Calculations on Co substituting for Mn in Rb2MnF5 (space group P4/mmm) (1 in 4) with BEEF-vdW (remark: doubtful: the moment doesn't fit the electron count, so bands are partly filled on this k-mesh) yield a total spin magnetic moment of the cell of 0.761 μB and a largest on-site spin moment of 3.597 μB.

Calculations on the (10-10) surface of RuAl6Si2 (space group P-62m) (5.8 Å film) with HISS yield a work function of 3.99 eV.